DFT results

Task: estimate the PBEsol+D3 result for CaCd2As2 (P-3m1).
Answer: electron effective mass m* 0.05 m0

Q: What does PW91 give for SnSi2O6 (C222) (+3% biaxial strain in the (100) plane, other dimensions held)?
A: The electron effective mass m* is 0.65 m0.

Task: estimate the LDA result for face-centered cubic Cd (remark: doubtful).
Answer: mean carrier speed at the Fermi energy 15.34 10⁵ m/s

Q: What does LDA give for CsKCrF6 (F-43m, #216)?
A: The enthalpy of formation is -2.9 eV atom⁻¹.

Q: What does SevenNet-0 (machine-learned potential) give for ordered Sn1.5Ge0.5SiN4 (Pm, #6) (+1.5% (001) biaxial strain, out-of-plane dimension fixed)?
A: The E_strain is 5.100 meV/atom and the avg. in-plane stress (+ = tension) is 3.873 GPa.

Q: What does r2SCAN give for RhNi3CuAl5 (P4mm, #99)?
A: The density ρ is 6.461 g cm⁻³, the mean NN distance is 2.504 Å, the cell parameter a is 2.905 Å, the lattice parameter c is 14.55 Å and the Rh-site bond length averaged over the 14 nearest neighbours is 2.724 Å.

Q: What does AM05 give for delta-WN (P-6m2) (+3.6% uniaxial strain along [1-100])?
A: The DOS within ~0.2 eV of EF is 0.534 states/eV per atom and the mean carrier speed at the Fermi energy is 6.741 10⁵ m/s.

Q: What does PBE give for BiScO3 (P4mm, #99) (pressurized to 12 GPa)?
A: The calculated bandgap is 1.3 eV.

Q: What does PBEsol give for BaCaHf2O6 (P4/mmm) (on the lattice of BaCaTi2O6)?
A: The calculated bandgap is 3.7 eV.

Task: estimate the GFN1-xTB (tight binding) result for Ga4P2AsSb (Cm).
Answer: θD from the mean sound velocity 300.7 K

Q: What does LDA give for W6CoCu (Pm-3, #200)?
A: The calculated bandgap is 0.0 eV.

Q: What does PBE give for Ta3N5 (Cmcm, #63) (under biaxial strain of -1.2% in the (001) plane)?
A: The calculated bandgap is 1.2 eV.

Q: What does MACE-MPA-0 (machine-learned potential) give for BiTiO3 (R3m, #160)?
A: The volume per atom is 13 Å3/atom.

Task: estimate the PBE result for Hf3NbO8 (Amm2, #38).
Answer: longest O bond length in the first coordination shell 2.081 Å

Q: What does PBEsol give for Co2Pd (Immm, #71) (under biaxial strain of +1.5% in the (001) plane) (remark: doubtful)?
A: The E_strain is 5.727 meV/atom.

Q: What does PET-MAD-S 1.6 (machine-learned potential) give for CrWMo2O12 (Imm2) (remark: doubtful: it relaxed to a cell whose proportions differ from the given one's by over 8%; without LO-TO splitting)?
A: The ω_max(Γ) is 1039 cm^-1.